α-Al2O3 (R-3c), Hf on Al's site next to interstitial O, charge 0, spin 1/2, about C1 symmetry, nucleus: O with 4 Al at 1.86 to 1.98 Å, 2.27 Å from the atom with the most spin | PBEsol on HSE06 geometries (remark: this charge is never the stable one) | isotropic ¹⁷O hyperfine coupling a -20.7 MHz | axial ¹⁷O hyperfine coupling b (A∥ = a + 2b) -7.82 MHz | quadrupole coupling eQVzz/h of ¹⁷O 1.87 MHz | net spin on the atom (in its Voronoi cell) 0.046 electrons
tetragonal zirconium silicate (ZrSiO4) (I4_1/amd, #141), complex formed by La substituting for Zr and an O monovacancy, charge -2, spin 1/2, about Cs symmetry, nucleus: O with 1 Si at 1.72 Å and 2 Zr at 2.08 to 2.21 Å, 4.37 Å from the atom with the most spin, mean of 2 alike | PBEsol on HSE06 geometries | isotropic ¹⁷O hyperfine coupling a -19.0 MHz | axial ¹⁷O hyperfine coupling b (A∥ = a + 2b) -1.44 MHz | net spin on the atom (in its Voronoi cell) 0.014 electrons
monoclinic HfO2 (P21/c), Rh on Hf's site, charge +2, spin 3/2, about C1 symmetry, nucleus: O with 1 Rh at 1.90 Å and 2 Hf at 2.13 Å, 1.9 Å from the atom with the most spin | PBEsol on HSE06 geometries (remark: a lower, rearranged state exists) | isotropic ¹⁷O hyperfine coupling a -2.92 MHz | axial ¹⁷O hyperfine coupling b (A∥ = a + 2b) -6.77 MHz | quadrupole coupling eQVzz/h of ¹⁷O -5.59 MHz | net spin on the atom (in its Voronoi cell) 0.141 electrons
rutile TiO2 (P42/mnm), Os on Ti's site, charge +3, spin 1/2, about D2h symmetry, nucleus: O with 3 Ti at 1.85 to 2.00 Å, 4.61 Å from the atom with the most spin, mean of 4 alike | PBEsol on HSE06 geometries | isotropic ¹⁷O hyperfine coupling a -1.34 MHz | axial ¹⁷O hyperfine coupling b (A∥ = a + 2b) -0.63 MHz | quadrupole coupling eQVzz/h of ¹⁷O 1.06 MHz | net spin on the atom (in its Voronoi cell) 0.003 electrons
cubic magnesium oxide (MgO) (Fm-3m, #225), complex formed by Na substituting for Mg and an O monovacancy, charge 0, spin 1/2, about C4v symmetry, nucleus: O with 6 Mg at 2.09 to 2.11 Å, 6.33 Å from the atom with the most spin, mean of 4 alike | r2SCAN on HSE06 geometries (remark: in a test radical the isotropic part was over 25% off the all-electron value) | isotropic ¹⁷O hyperfine coupling a -1.33 MHz | axial ¹⁷O hyperfine coupling b (A∥ = a + 2b) -0.14 MHz
B4 zinc oxide, complex formed by Cu substituting for Zn and S substituting for O, charge 0, spin 1/2, about Cs symmetry, nucleus: O with 4 Zn at 1.96 to 1.98 Å, 5.33 Å from the atom with the most spin, mean of 2 alike | r2SCAN on HSE06 geometries (remark: in a test radical the isotropic part was over 25% off the all-electron value) | isotropic ¹⁷O hyperfine coupling a -3.87 MHz | axial ¹⁷O hyperfine coupling b (A∥ = a + 2b) -1.17 MHz
tetragonal hafnium silicate (HfSiO4) (I4_1/amd, #141), complex formed by Ti substituting for Hf and an O monovacancy, charge +1, spin 1/2, about Cs symmetry, nucleus: O with 1 Si at 1.62 Å, 1 Ti at 2.02 Å and 1 Hf at 2.20 Å, 2.02 Å from the atom with the most spin | PBEsol on HSE06 geometries | isotropic ¹⁷O hyperfine coupling a 6.58 MHz | axial ¹⁷O hyperfine coupling b (A∥ = a + 2b) -1.66 MHz | net spin on the atom (in its Voronoi cell) 0.014 electrons
alpha-quartz GeO2 (P3121), Al on Ge's site next to N on O's site, charge +1, spin 1/2, about C1 symmetry, nucleus: O with 1 Al at 1.70 Å and 1 Ge at 1.71 Å, 2.56 Å from the atom with the most spin | r2SCAN on HSE06 geometries (remark: in a test radical the isotropic part was over 25% off the all-electron value) | isotropic ¹⁷O hyperfine coupling a -20.8 MHz | axial ¹⁷O hyperfine coupling b (A∥ = a + 2b) -2.93 MHz
cubic yttrium oxide, Cl substituting for O, charge 0, spin 1/2, about C1 symmetry, nucleus: O with 4 Y at 2.22 to 2.30 Å, 4.24 Å from the atom with the most spin | hybrid DFT (HSE06) | isotropic ¹⁷O hyperfine coupling a -10.9 MHz | axial ¹⁷O hyperfine coupling b (A∥ = a + 2b) -2.13 MHz | quadrupole coupling eQVzz/h of ¹⁷O -0.65 MHz | field-gradient asymmetry η 0.33 | net spin on the atom (in its Voronoi cell) 0.042 electrons | net s spin on the atom (in its PAW sphere) 0.001 electrons
monoclinic ZrO2 (P21/c), Si on Zr's site next to Sr on Zr's site, charge -1, spin 1/2, about C1 symmetry, nucleus: O with 1 O at 2.11 Å and 3 Zr at 2.17 to 2.27 Å, with the most spin | PBEsol on HSE06 geometries (remark: this charge is never the stable one) | isotropic ¹⁷O hyperfine coupling a -47.5 MHz | axial ¹⁷O hyperfine coupling b (A∥ = a + 2b) -87.7 MHz | quadrupole coupling eQVzz/h of ¹⁷O -8.60 MHz | net spin on the atom (in its Voronoi cell) 0.569 electrons
tetragonal strontium titanate (I4/mcm, #140), Os substituting for Ti, charge -1, spin 1/2, about C4h symmetry, nucleus: O with 2 Ti at 1.93 to 1.99 Å and 2 Sr at 2.68 to 2.69 Å, 4.46 Å from the atom with the most spin, mean of 4 alike | r2SCAN on HSE06 geometries (remark: some of the distortion may be the host's own; in a test radical the isotropic part was over 25% off the all-electron value) | isotropic ¹⁷O hyperfine coupling a -0.82 MHz | axial ¹⁷O hyperfine coupling b (A∥ = a + 2b) -0.72 MHz
HfZrO4 (Pc), Mg on Hf's site next to interstitial H, polar orthorhombic phase, Hf and Zr in alternate (001) planes, charge 0, spin 1/2, about C1 symmetry, nucleus: O with 1 Hf at 2.00 Å, 1 Zr at 2.10 Å and 1 Mg at 2.13 Å, 2.65 Å from the atom with the most spin | PBEsol on HSE06 geometries (remark: this charge is never the stable one) | isotropic ¹⁷O hyperfine coupling a -7.92 MHz | axial ¹⁷O hyperfine coupling b (A∥ = a + 2b) -16.7 MHz | quadrupole coupling eQVzz/h of ¹⁷O -0.05 MHz | net spin on the atom (in its Voronoi cell) 0.107 electrons
bixbyite indium oxide, complex formed by Ge substituting for In and Mg substituting for In, charge +1, spin 1/2, on the In site with 6 O at a mean 2.18 Å and the In site with 6 O at a mean 2.19 Å, about C1 symmetry, nucleus: O with 1 Mg at 2.12 Å and 2 In at 2.29 to 2.32 Å, with the most spin | hybrid DFT (HSE06) (remark: a lower, rearranged state exists) | isotropic ¹⁷O hyperfine coupling a -49.2 MHz | axial ¹⁷O hyperfine coupling b (A∥ = a + 2b) -115 MHz | quadrupole coupling eQVzz/h of ¹⁷O -13.2 MHz | field-gradient asymmetry η 0.10 | net spin on the atom (in its Voronoi cell) 0.773 electrons | net s spin on the atom (in its PAW sphere) 0.012 electrons
monoclinic gallium oxide, complex formed by N substituting for O and Li at an interstitial site, charge +1, spin 1/2, on the O site with 3 Ga at a mean 1.87 Å, about C1 symmetry, nucleus: O with 3 Ga at 1.81 to 1.94 Å, 2.94 Å from the atom with the most spin | hybrid DFT (HSE06) | isotropic ¹⁷O hyperfine coupling a -4.78 MHz | axial ¹⁷O hyperfine coupling b (A∥ = a + 2b) -4.23 MHz | quadrupole coupling eQVzz/h of ¹⁷O 6.35 MHz | field-gradient asymmetry η 0.01 | net spin on the atom (in its Voronoi cell) 0.023 electrons | net s spin on the atom (in its PAW sphere) 0.001 electrons
hexagonal lanthanum oxide, complex formed by Al substituting for La and Zr substituting for La, charge 0, spin 1/2, about Cs symmetry, nucleus: O with 1 Al at 1.78 Å, 1 Zr at 2.34 Å and 2 La at 2.51 Å, 2.34 Å from the atom with the most spin | PBEsol on HSE06 geometries (remark: this charge is never the stable one) | isotropic ¹⁷O hyperfine coupling a -10.4 MHz | axial ¹⁷O hyperfine coupling b (A∥ = a + 2b) -2.19 MHz | quadrupole coupling eQVzz/h of ¹⁷O -1.47 MHz | net spin on the atom (in its Voronoi cell) 0.049 electrons